Computed values

ZrSSe, sheet / PBEsol (remark: doubtful) / E_vac − E_CBM 5.18 eV
Sn2NBr, sheet, uniaxial strain of +0.8% in the sheet plane, transverse to the shortest primitive vector / WC / E_vac − E_CBM 4.92 eV
GeS (germanium monosulfide), sheet / PBE / E_vac − E_CBM 3.35 eV
MoSeTe, sheet / PBEsol / E_vac − E_CBM 3.84 eV
Mo2S3Se, sheet, +2.4% biaxial strain in its plane / r2SCAN (remark: doubtful) / E_vac − E_CBM 4.87 eV
CdSeMoO6, sheet, +1% in-plane biaxial strain / revTPSS / E_vac − E_CBM 5.00 eV
InBiSTe2, sheet / HSE06@PBE (remark: doubtful) / E_vac − E_CBM 5.27 eV
MnBi2S4, sheet / HSE06 / E_vac − E_CBM 4.38 eV
GeBiSbSe4, sheet / r2SCAN (remark: doubtful) / E_vac − E_CBM 5.58 eV
HfSSe, sheet / PBEsol / E_vac − E_CBM 5.03 eV
ZrSnS4, sheet / PBE / E_vac − E_CBM 6.28 eV
GeGaSbSe4, sheet / PBE / E_vac − E_CBM 4.76 eV
Bi2S3 (bismuth sulfide), sheet / HSE06@PBE / E_vac − E_CBM 5.13 eV
Sb2Se2Te, sheet / r2SCAN / E_vac − E_CBM 4.63 eV
ZrNBr (zirconium nitride bromide), sheet / HSE06@PBE / E_vac − E_CBM 3.84 eV
Bi2Te2S, sheet, +2% in-plane biaxial strain / PBE / E_vac − E_CBM 4.82 eV
HfPtSe4, sheet / PBEsol / E_vac − E_CBM 4.62 eV
CdBiS2Cl, sheet / PBE / E_vac − E_CBM 4.59 eV
Ge2SeTe, sheet / LDA+SOC / E_vac − E_CBM 3.87 eV
Sn2PtS2Se4, sheet, +0.8% in-plane biaxial strain / HSE06@PBE / E_vac − E_CBM 4.48 eV
MoS2 (molybdenum disulfide), sheet, +3.6% in-plane biaxial strain / HSE06@PBE / E_vac − E_CBM 4.49 eV
VReS4, sheet, +1% in-plane biaxial strain / BLYP / E_vac − E_CBM 4.44 eV
ordered Sn0.5Ge0.5Se1.25S0.75, sheet, -1.2% in-plane biaxial strain / LDA (remark: doubtful) / E_vac − E_CBM 5.85 eV
HfSnSe4, sheet / HSEsol / E_vac − E_CBM 6.21 eV